Relaxed structures from a DFT study of the reaction SiH3(NiPr2) → SiH3* + NiPr2* (dissociative adsorption) on bare wurtzite ZnO(10-10)

They can include metastable forms and reference structures, such as a clean host or a free molecule. Learned potentials proposed many of the starting structures, and made any amorphous part.

A slab (C6H17NO64SiZn64), relaxed in r2SCAN+rVV10 with the first 64 atoms held:
153
Lattice="12.9027 0 0 0 10.3924 0 0 0 27.5" pbc="T T F"
O 1.611 1.972 6
O 4.837 1.972 6
O 8.062 1.972 6
O 11.288 1.972 6
O 1.611 7.168 6
O 4.837 7.168 6
O 8.062 7.168 6
O 11.288 7.168 6
Zn 1.607 0.163 6.344
Zn 4.833 0.163 6.344
Zn 8.059 0.163 6.344
Zn 11.284 0.163 6.344
Zn 1.607 5.359 6.344
Zn 4.833 5.359 6.344
Zn 8.059 5.359 6.344
Zn 11.284 5.359 6.344
Zn 3.224 2.578 6.815
Zn 6.45 2.578 6.815
Zn 9.675 2.578 6.815
Zn 12.901 2.578 6.815
Zn 3.224 7.774 6.815
Zn 6.45 7.774 6.815
Zn 9.675 7.774 6.815
Zn 12.901 7.774 6.815
O 3.22 4.541 6.964
O 6.446 4.541 6.964
O 9.671 4.541 6.964
O 12.897 4.541 6.964
O 3.22 9.737 6.964
O 6.446 9.737 6.964
O 9.671 9.737 6.964
O 12.897 9.737 6.964
O 0.003 1.941 8.765
O 3.228 1.941 8.765
O 6.454 1.941 8.765
O 9.68 1.941 8.765
O 0.003 7.137 8.765
O 3.228 7.137 8.765
O 6.454 7.137 8.765
O 9.68 7.137 8.765
Zn -0.001 5.179 8.878
Zn 3.225 5.179 8.878
Zn 6.45 5.179 8.878
Zn 9.676 5.179 8.878
Zn -0.001 10.376 8.878
Zn 3.225 10.376 8.878
Zn 6.45 10.376 8.878
Zn 9.676 10.376 8.878
Zn 1.616 2.556 9.675
Zn 4.841 2.556 9.675
Zn 8.067 2.556 9.675
Zn 11.293 2.556 9.675
Zn 1.616 7.752 9.675
Zn 4.841 7.752 9.675
Zn 8.067 7.752 9.675
Zn 11.293 7.752 9.675
O 1.612 4.53 9.758
O 4.838 4.53 9.758
O 8.064 4.53 9.758
O 11.289 4.53 9.758
O 1.612 9.726 9.758
O 4.838 9.726 9.758
O 8.064 9.726 9.758
O 11.289 9.726 9.758
O 1.602 1.937 11.573
O 4.847 1.923 11.561
O 8.078 1.941 11.575
O 11.284 1.951 11.568
Zn 1.636 5.153 11.634
Zn 4.832 5.17 11.638
Zn 8.043 5.165 11.632
Zn 11.294 5.177 11.623
O 1.624 7.123 11.553
O 4.814 7.144 11.578
O 8.05 7.143 11.573
O 11.31 7.153 11.585
Zn 4.845 10.338 11.644
Zn 1.636 10.356 11.617
Zn 8.05 10.361 11.62
Zn 11.289 10.379 11.6
Zn 3.235 2.575 12.438
Zn 6.449 2.586 12.441
Zn 9.684 2.636 12.436
Zn 12.894 2.611 12.44
Zn 9.673 7.763 12.422
O 0 4.564 12.546
Zn 0.054 7.756 12.478
Zn 3.192 7.774 12.518
Zn 6.424 7.783 12.453
O 9.696 9.734 12.547
O 12.883 9.729 12.517
O 3.234 4.532 12.567
O 6.446 4.545 12.566
O 9.674 4.588 12.557
O 3.226 9.741 12.554
O 6.47 9.746 12.584
Zn 9.554 0.051 14.349
O 3.235 1.898 14.347
Zn 0.184 10.367 14.33
O 12.869 1.916 14.354
O 6.46 1.955 14.369
O 9.695 1.981 14.359
O 0.058 7.216 14.406
O 3.159 7.176 14.404
O 6.437 7.15 14.376
O 9.663 7.211 14.389
Zn 0.027 5.225 14.458
Zn 3.216 5.222 14.504
Zn 6.432 5.183 14.508
Zn 9.675 5.209 14.49
Zn 3.233 10.309 14.505
Zn 6.445 10.384 14.527
Zn 1.62 2.724 14.921
Zn 11.317 7.875 14.938
Zn 4.82 2.765 14.962
Zn 8.06 2.806 14.962
Zn 4.795 7.921 15.019
Zn 8.013 7.986 14.999
Zn 11.307 2.792 15.075
O 1.605 4.527 15.268
O 4.822 4.571 15.338
O 8.07 4.611 15.329
O 11.305 4.627 15.305
O 1.612 9.741 15.334
O 4.857 9.751 15.349
O 8.102 9.799 15.368
O 11.288 9.798 15.426
Zn 1.633 7.835 15.553
H 11.164 1.596 16.758
Si 11.347 0.102 16.926
H 12.747 6.006 16.87
H 4.22 7.919 17.149
N 1.512 7.114 17.343
H 3.985 6.158 17.426
H 1.61 4.437 17.642
H 12.667 10.288 17.557
C 0.433 6.238 17.763
H 2.494 9.562 17.787
H 10.237 10.016 17.779
C 3.915 7.15 17.876
C 0.901 4.893 18.331
C 2.49 7.472 18.35
H 12.025 7.883 18.346
H 0.037 4.232 18.436
H 4.624 7.221 18.705
C 2.389 8.962 18.696
C 12.399 6.941 18.758
H 11.545 6.3 18.987
H 1.422 9.192 19.144
H 1.358 4.999 19.318
H 2.308 6.888 19.259
H 3.177 9.248 19.398
H 0.011 7.169 19.694

A slab (C6H17NO64SiZn64), relaxed in r2SCAN+rVV10 with the first 64 atoms held:
153
Lattice="12.9027 0 0 0 10.3924 0 0 0 27.5" pbc="T T F"
O 1.611 1.972 6
O 4.837 1.972 6
O 8.062 1.972 6
O 11.288 1.972 6
O 1.611 7.168 6
O 4.837 7.168 6
O 8.062 7.168 6
O 11.288 7.168 6
Zn 1.607 0.163 6.344
Zn 4.833 0.163 6.344
Zn 8.059 0.163 6.344
Zn 11.284 0.163 6.344
Zn 1.607 5.359 6.344
Zn 4.833 5.359 6.344
Zn 8.059 5.359 6.344
Zn 11.284 5.359 6.344
Zn 3.224 2.578 6.815
Zn 6.45 2.578 6.815
Zn 9.675 2.578 6.815
Zn 12.901 2.578 6.815
Zn 3.224 7.774 6.815
Zn 6.45 7.774 6.815
Zn 9.675 7.774 6.815
Zn 12.901 7.774 6.815
O 3.22 4.541 6.964
O 6.446 4.541 6.964
O 9.671 4.541 6.964
O 12.897 4.541 6.964
O 3.22 9.737 6.964
O 6.446 9.737 6.964
O 9.671 9.737 6.964
O 12.897 9.737 6.964
O 0.003 1.941 8.765
O 3.228 1.941 8.765
O 6.454 1.941 8.765
O 9.68 1.941 8.765
O 0.003 7.137 8.765
O 3.228 7.137 8.765
O 6.454 7.137 8.765
O 9.68 7.137 8.765
Zn -0.001 5.179 8.878
Zn 3.225 5.179 8.878
Zn 6.45 5.179 8.878
Zn 9.676 5.179 8.878
Zn -0.001 10.376 8.878
Zn 3.225 10.376 8.878
Zn 6.45 10.376 8.878
Zn 9.676 10.376 8.878
Zn 1.616 2.556 9.675
Zn 4.841 2.556 9.675
Zn 8.067 2.556 9.675
Zn 11.293 2.556 9.675
Zn 1.616 7.752 9.675
Zn 4.841 7.752 9.675
Zn 8.067 7.752 9.675
Zn 11.293 7.752 9.675
O 1.612 4.53 9.758
O 4.838 4.53 9.758
O 8.064 4.53 9.758
O 11.289 4.53 9.758
O 1.612 9.726 9.758
O 4.838 9.726 9.758
O 8.064 9.726 9.758
O 11.289 9.726 9.758
O 1.623 7.125 11.55
O 1.599 1.933 11.568
O 4.846 1.923 11.558
O 8.074 1.938 11.568
O 11.285 1.951 11.565
Zn 1.632 5.156 11.635
Zn 4.827 5.17 11.641
Zn 8.041 5.174 11.63
Zn 11.303 5.174 11.631
O 4.818 7.143 11.574
O 11.311 7.148 11.578
O 8.054 7.152 11.579
Zn 4.848 10.337 11.647
Zn 1.636 10.35 11.62
Zn 8.053 10.357 11.623
Zn 11.286 10.379 11.601
Zn 3.23 2.566 12.438
Zn 6.448 2.584 12.44
Zn 9.681 2.636 12.429
Zn 12.895 2.612 12.447
Zn 9.687 7.757 12.44
O 9.67 4.588 12.541
Zn 0.05 7.742 12.496
Zn 3.192 7.771 12.52
Zn 6.421 7.781 12.465
O 3.23 9.738 12.543
O 9.695 9.729 12.543
O 12.88 9.718 12.494
O 3.23 4.523 12.559
O 6.445 4.544 12.558
O 0.008 4.562 12.553
O 6.472 9.744 12.579
O 3.23 1.888 14.341
O 12.869 1.894 14.346
O 9.676 1.967 14.336
Zn 0.18 10.342 14.311
Zn 9.558 0.034 14.353
O 6.46 1.949 14.363
O 0.06 7.208 14.41
O 3.173 7.155 14.389
O 6.432 7.152 14.387
O 9.688 7.213 14.407
Zn 0.043 5.227 14.488
Zn 3.2 5.202 14.498
Zn 6.426 5.183 14.502
Zn 9.678 5.209 14.477
Zn 3.231 10.296 14.505
Zn 6.451 10.375 14.528
Zn 1.612 2.703 14.934
Zn 4.815 2.749 14.959
Zn 8.058 2.808 14.952
Zn 11.341 7.858 15.029
Zn 8.023 7.966 15.002
Zn 11.296 2.748 15.072
Zn 4.786 7.914 15.067
O 11.302 4.584 15.247
O 1.607 4.502 15.299
O 4.819 4.557 15.316
O 8.069 4.614 15.312
O 1.61 9.711 15.293
O 4.861 9.751 15.341
O 8.102 9.783 15.366
O 11.288 9.815 15.419
Zn 1.672 7.804 15.576
H 11.06 1.614 16.72
H 4.135 6.47 16.808
Si 11.401 0.145 16.905
H 12.258 5.518 17.093
H 12.503 8.032 17.248
H 12.778 0.103 17.433
N 1.476 7.243 17.393
H 3.932 8.197 17.356
H 2.458 4.724 17.611
C 3.911 7.141 17.653
H 10.407 9.983 17.849
C 12.208 6.081 18.025
C 0.152 7.364 17.957
H 11.158 6.339 18.211
C 2.548 6.781 18.246
H 4.707 6.983 18.382
C 2.515 5.274 18.553
H 12.536 5.432 18.838
H 3.415 4.974 19.096
H 1.652 5.006 19.162
H 2.492 7.315 19.209
C 0.117 8.07 19.318
H 0.713 8.983 19.304
H 11.99 8.325 19.58
H 0.497 7.417 20.106

A slab (C6H17NO64SiZn64), relaxed in r2SCAN+rVV10 with the first 64 atoms held:
153
Lattice="12.9027 0 0 0 10.3924 0 0 0 27.5" pbc="T T F"
O 1.611 1.972 6
O 4.837 1.972 6
O 8.062 1.972 6
O 11.288 1.972 6
O 1.611 7.168 6
O 4.837 7.168 6
O 8.062 7.168 6
O 11.288 7.168 6
Zn 1.607 0.163 6.344
Zn 4.833 0.163 6.344
Zn 8.059 0.163 6.344
Zn 11.284 0.163 6.344
Zn 1.607 5.359 6.344
Zn 4.833 5.359 6.344
Zn 8.059 5.359 6.344
Zn 11.284 5.359 6.344
Zn 3.224 2.578 6.815
Zn 6.45 2.578 6.815
Zn 9.675 2.578 6.815
Zn 12.901 2.578 6.815
Zn 3.224 7.774 6.815
Zn 6.45 7.774 6.815
Zn 9.675 7.774 6.815
Zn 12.901 7.774 6.815
O 3.22 4.541 6.964
O 6.446 4.541 6.964
O 9.671 4.541 6.964
O 12.897 4.541 6.964
O 3.22 9.737 6.964
O 6.446 9.737 6.964
O 9.671 9.737 6.964
O 12.897 9.737 6.964
O 0.003 1.941 8.765
O 3.228 1.941 8.765
O 6.454 1.941 8.765
O 9.68 1.941 8.765
O 0.003 7.137 8.765
O 3.228 7.137 8.765
O 6.454 7.137 8.765
O 9.68 7.137 8.765
Zn -0.001 5.179 8.878
Zn 3.225 5.179 8.878
Zn 6.45 5.179 8.878
Zn 9.676 5.179 8.878
Zn -0.001 10.376 8.878
Zn 3.225 10.376 8.878
Zn 6.45 10.376 8.878
Zn 9.676 10.376 8.878
Zn 1.616 2.556 9.675
Zn 4.841 2.556 9.675
Zn 8.067 2.556 9.675
Zn 11.293 2.556 9.675
Zn 1.616 7.752 9.675
Zn 4.841 7.752 9.675
Zn 8.067 7.752 9.675
Zn 11.293 7.752 9.675
O 1.612 4.53 9.758
O 4.838 4.53 9.758
O 8.064 4.53 9.758
O 11.289 4.53 9.758
O 1.612 9.726 9.758
O 4.838 9.726 9.758
O 8.064 9.726 9.758
O 11.289 9.726 9.758
O 1.598 1.934 11.57
O 4.845 1.924 11.56
O 8.073 1.939 11.57
O 11.286 1.952 11.567
Zn 1.632 5.156 11.633
Zn 4.829 5.17 11.638
Zn 8.041 5.171 11.629
Zn 11.302 5.174 11.629
O 1.623 7.125 11.552
O 4.817 7.144 11.576
O 8.053 7.15 11.578
O 11.313 7.149 11.581
Zn 4.847 10.338 11.646
Zn 1.635 10.352 11.618
Zn 8.052 10.359 11.621
Zn 11.288 10.38 11.601
Zn 3.229 2.566 12.439
Zn 6.448 2.585 12.44
Zn 9.681 2.638 12.426
Zn 12.895 2.613 12.447
Zn 9.684 7.759 12.433
O 9.671 4.59 12.545
Zn 0.051 7.747 12.493
Zn 3.193 7.776 12.515
Zn 6.423 7.783 12.459
O 9.695 9.731 12.543
O 12.882 9.722 12.505
O 3.23 4.525 12.56
O 6.445 4.545 12.561
O 0.008 4.564 12.556
O 3.228 9.742 12.551
O 6.471 9.746 12.582
Zn 9.554 0.042 14.348
O 3.226 1.898 14.348
O 9.676 1.973 14.337
Zn 0.187 10.352 14.319
O 12.872 1.903 14.355
O 6.459 1.953 14.366
O 0.063 7.215 14.415
O 3.174 7.159 14.389
O 6.434 7.154 14.383
O 9.682 7.216 14.401
Zn 0.039 5.23 14.483
Zn 3.206 5.203 14.489
Zn 6.428 5.185 14.502
Zn 9.677 5.212 14.478
Zn 3.228 10.307 14.51
Zn 6.45 10.381 14.528
Zn 1.611 2.722 14.939
Zn 4.816 2.756 14.96
Zn 8.057 2.812 14.953
Zn 4.792 7.925 15.045
Zn 11.333 7.871 14.999
Zn 8.021 7.975 15
Zn 11.294 2.761 15.065
O 1.607 4.522 15.306
O 4.819 4.564 15.323
O 8.07 4.618 15.317
O 11.302 4.596 15.259
O 1.611 9.718 15.315
O 4.858 9.757 15.345
O 8.102 9.79 15.369
O 11.289 9.82 15.419
Zn 1.674 7.809 15.557
H 11.031 1.614 16.729
H 4.153 6.477 16.811
Si 11.387 0.15 16.905
H 12.263 5.548 17.105
H 12.533 8.063 17.269
H 12.763 0.121 17.438
N 1.49 7.243 17.395
H 3.948 8.202 17.357
H 2.466 4.732 17.589
C 3.926 7.147 17.654
H 10.401 9.967 17.847
C 12.221 6.111 18.037
C 0.17 7.39 17.971
H 11.175 6.378 18.227
C 2.565 6.784 18.247
H 4.719 6.99 18.387
C 2.526 5.273 18.536
H 12.547 5.459 18.849
H 1.664 5.001 19.146
H 3.429 4.97 19.072
H 2.501 7.31 19.211
C 0.157 8.09 19.334
H 0.765 8.996 19.319
H 12.035 8.361 19.596
H 0.529 7.43 20.12

A slab (C6H17NO64SiZn64), relaxed in r2SCAN+rVV10 with the first 64 atoms held:
153
Lattice="12.9027 0 0 0 10.3924 0 0 0 27.5" pbc="T T F"
O 1.611 1.972 6
O 4.837 1.972 6
O 8.062 1.972 6
O 11.288 1.972 6
O 1.611 7.168 6
O 4.837 7.168 6
O 8.062 7.168 6
O 11.288 7.168 6
Zn 1.607 0.163 6.344
Zn 4.833 0.163 6.344
Zn 8.059 0.163 6.344
Zn 11.284 0.163 6.344
Zn 1.607 5.359 6.344
Zn 4.833 5.359 6.344
Zn 8.059 5.359 6.344
Zn 11.284 5.359 6.344
Zn 3.224 2.578 6.815
Zn 6.45 2.578 6.815
Zn 9.675 2.578 6.815
Zn 12.901 2.578 6.815
Zn 3.224 7.774 6.815
Zn 6.45 7.774 6.815
Zn 9.675 7.774 6.815
Zn 12.901 7.774 6.815
O 3.22 4.541 6.964
O 6.446 4.541 6.964
O 9.671 4.541 6.964
O 12.897 4.541 6.964
O 3.22 9.737 6.964
O 6.446 9.737 6.964
O 9.671 9.737 6.964
O 12.897 9.737 6.964
O 0.003 1.941 8.765
O 3.228 1.941 8.765
O 6.454 1.941 8.765
O 9.68 1.941 8.765
O 0.003 7.137 8.765
O 3.228 7.137 8.765
O 6.454 7.137 8.765
O 9.68 7.137 8.765
Zn -0.001 5.179 8.878
Zn 3.225 5.179 8.878
Zn 6.45 5.179 8.878
Zn 9.676 5.179 8.878
Zn -0.001 10.376 8.878
Zn 3.225 10.376 8.878
Zn 6.45 10.376 8.878
Zn 9.676 10.376 8.878
Zn 1.616 2.556 9.675
Zn 4.841 2.556 9.675
Zn 8.067 2.556 9.675
Zn 11.293 2.556 9.675
Zn 1.616 7.752 9.675
Zn 4.841 7.752 9.675
Zn 8.067 7.752 9.675
Zn 11.293 7.752 9.675
O 1.612 4.53 9.758
O 4.838 4.53 9.758
O 8.064 4.53 9.758
O 11.289 4.53 9.758
O 1.612 9.726 9.758
O 4.838 9.726 9.758
O 8.064 9.726 9.758
O 11.289 9.726 9.758
O 1.598 1.934 11.57
O 4.845 1.924 11.56
O 8.073 1.939 11.57
O 11.286 1.952 11.567
Zn 1.631 5.156 11.633
Zn 4.829 5.169 11.638
Zn 8.041 5.172 11.63
Zn 11.302 5.174 11.629
O 1.623 7.125 11.552
O 4.817 7.144 11.576
O 8.053 7.15 11.578
O 11.313 7.149 11.581
Zn 4.847 10.338 11.646
Zn 1.635 10.352 11.618
Zn 8.052 10.358 11.621
Zn 11.288 10.379 11.601
Zn 3.229 2.566 12.439
Zn 6.448 2.585 12.44
Zn 9.681 2.638 12.426
Zn 12.895 2.613 12.447
Zn 9.684 7.759 12.433
O 9.671 4.59 12.545
Zn 0.051 7.746 12.493
Zn 3.193 7.776 12.515
Zn 6.423 7.784 12.46
O 9.695 9.731 12.544
O 12.882 9.722 12.505
O 3.23 4.525 12.56
O 6.445 4.545 12.561
O 0.007 4.564 12.556
O 3.228 9.742 12.551
O 6.471 9.746 12.582
Zn 9.554 0.042 14.348
O 3.226 1.898 14.348
O 9.676 1.973 14.336
Zn 0.187 10.352 14.318
O 12.872 1.903 14.354
O 6.459 1.953 14.366
O 0.062 7.215 14.415
O 3.174 7.159 14.389
O 6.434 7.154 14.383
O 9.683 7.216 14.401
Zn 0.038 5.23 14.483
Zn 3.206 5.203 14.488
Zn 6.428 5.185 14.502
Zn 9.677 5.212 14.478
Zn 3.229 10.307 14.51
Zn 6.45 10.38 14.528
Zn 1.612 2.722 14.939
Zn 4.816 2.756 14.96
Zn 8.057 2.813 14.953
Zn 4.792 7.925 15.046
Zn 11.334 7.872 15
Zn 8.022 7.975 15
Zn 11.294 2.761 15.065
O 1.607 4.522 15.305
O 4.819 4.564 15.323
O 8.07 4.618 15.317
O 11.302 4.596 15.26
O 1.611 9.718 15.315
O 4.858 9.757 15.346
O 8.102 9.79 15.369
O 11.289 9.82 15.42
Zn 1.675 7.809 15.556
H 11.03 1.616 16.728
H 4.152 6.476 16.81
Si 11.387 0.152 16.905
H 12.256 5.554 17.105
H 12.535 8.068 17.267
H 12.763 0.125 17.437
N 1.49 7.243 17.394
H 3.948 8.199 17.362
H 2.465 4.73 17.583
C 3.925 7.143 17.655
H 10.403 9.969 17.848
C 12.217 6.118 18.036
C 0.17 7.394 17.97
H 11.172 6.389 18.227
C 2.563 6.78 18.246
H 4.717 6.983 18.389
C 2.521 5.269 18.532
H 12.54 5.466 18.849
H 1.658 4.997 19.137
H 3.422 4.964 19.07
H 2.498 7.304 19.212
C 0.158 8.096 19.332
H 0.77 8.999 19.316
H 12.037 8.371 19.593
H 0.527 7.435 20.118

A slab (C6H17NO64SiZn64), relaxed in r2SCAN+rVV10 with the first 64 atoms held:
153
Lattice="12.9027 0 0 0 10.3924 0 0 0 27.5" pbc="T T F"
O 1.611 1.972 6
O 4.837 1.972 6
O 8.062 1.972 6
O 11.288 1.972 6
O 1.611 7.168 6
O 4.837 7.168 6
O 8.062 7.168 6
O 11.288 7.168 6
Zn 1.607 0.163 6.344
Zn 4.833 0.163 6.344
Zn 8.059 0.163 6.344
Zn 11.284 0.163 6.344
Zn 1.607 5.359 6.344
Zn 4.833 5.359 6.344
Zn 8.059 5.359 6.344
Zn 11.284 5.359 6.344
Zn 3.224 2.578 6.815
Zn 6.45 2.578 6.815
Zn 9.676 2.578 6.815
Zn 12.901 2.578 6.815
Zn 3.224 7.774 6.815
Zn 6.45 7.774 6.815
Zn 9.676 7.774 6.815
Zn 12.901 7.774 6.815
O 3.22 4.541 6.964
O 6.446 4.541 6.964
O 9.672 4.541 6.964
O 12.897 4.541 6.964
O 3.22 9.737 6.964
O 6.446 9.737 6.964
O 9.672 9.737 6.964
O 12.897 9.737 6.964
O 0.003 1.941 8.765
O 3.228 1.941 8.765
O 6.454 1.941 8.765
O 9.68 1.941 8.765
O 0.003 7.137 8.765
O 3.228 7.137 8.765
O 6.454 7.137 8.765
O 9.68 7.137 8.765
Zn -0.001 5.179 8.878
Zn 3.225 5.179 8.878
Zn 6.45 5.179 8.878
Zn 9.676 5.179 8.878
Zn -0.001 10.376 8.878
Zn 3.225 10.376 8.878
Zn 6.45 10.376 8.878
Zn 9.676 10.376 8.878
Zn 1.616 2.556 9.675
Zn 4.841 2.556 9.675
Zn 8.067 2.556 9.675
Zn 11.293 2.556 9.675
Zn 1.616 7.752 9.675
Zn 4.841 7.752 9.675
Zn 8.067 7.752 9.675
Zn 11.293 7.752 9.675
O 1.612 4.53 9.758
O 4.838 4.53 9.758
O 8.064 4.53 9.758
O 11.289 4.53 9.758
O 1.612 9.726 9.758
O 4.838 9.726 9.758
O 8.064 9.726 9.758
O 11.289 9.726 9.758
O 11.288 1.92 11.538
O 11.295 7.134 11.544
O 1.591 1.928 11.572
O 4.84 1.943 11.569
O 8.087 1.932 11.571
Zn 1.628 5.176 11.62
Zn 4.841 5.151 11.644
Zn 8.054 5.18 11.62
Zn 11.291 5.168 11.617
O 4.844 7.13 11.562
O 1.586 7.151 11.572
O 8.102 7.155 11.573
Zn 1.596 10.347 11.647
Zn 4.836 10.358 11.643
Zn 8.076 10.351 11.643
Zn 11.288 10.354 11.619
Zn 3.208 2.581 12.439
Zn 6.471 2.584 12.439
Zn 3.219 7.776 12.428
Zn 6.468 7.78 12.428
Zn 12.86 2.542 12.497
Zn 9.719 2.554 12.495
O 0.007 4.507 12.472
O 9.673 4.518 12.48
Zn 9.735 7.785 12.502
Zn 12.857 7.783 12.5
O 3.224 4.543 12.553
O 6.459 4.547 12.556
O 3.219 9.736 12.552
O 6.454 9.741 12.551
O 9.698 9.757 12.587
O 12.875 9.754 12.592
Zn 0.084 5.08 14.345
O 9.717 7.104 14.349
O 12.898 7.091 14.343
O 6.484 7.154 14.349
O 3.225 1.942 14.359
O 6.457 1.953 14.362
O 9.788 2.02 14.406
O 12.783 2 14.407
Zn 9.606 5.096 14.357
O 3.218 7.145 14.35
Zn 12.854 0.038 14.477
Zn 9.697 0.063 14.461
Zn 3.22 5.174 14.502
Zn 6.467 5.183 14.503
Zn 3.214 10.367 14.499
Zn 6.449 10.377 14.497
Zn 4.85 7.949 14.934
Zn 1.579 7.972 14.915
Zn 8.125 7.991 14.909
Zn 1.566 2.679 14.974
Zn 8.107 2.707 14.982
Zn 4.837 2.783 14.952
O 1.622 4.507 15.309
O 8.066 4.533 15.325
O 4.845 4.591 15.323
O 11.299 4.836 15.28
O 1.561 9.794 15.289
O 4.834 9.757 15.312
O 8.101 9.809 15.286
O 11.256 9.632 15.448
Zn 11.316 6.951 15.492
Zn 11.289 2.844 15.614
H 8.761 6.602 16.527
H 0.763 6.244 16.682
H 1.216 7.981 17.027
H 11.286 2.242 17.051
Si 11.267 9.459 17.067
H 8.604 8.29 17.206
C 0.887 7.016 17.444
C 8.797 7.234 17.422
N 11.318 7.672 17.483
H 12.503 10.027 17.626
H 10.048 9.997 17.704
H 7.978 6.88 18.049
H 10.33 5.958 18.143
H 1.697 6.679 18.095
C 10.11 7.031 18.166
C 12.548 7.244 18.285
H 12.263 6.272 18.697
H 0.774 8.91 19.121
C 0.032 8.181 19.444
C 9.918 7.446 19.624
H 9.747 8.52 19.715
H 12.095 8.728 19.864
H 9.035 6.935 20.01
H 0.478 7.586 20.244
H 10.755 7.165 20.259
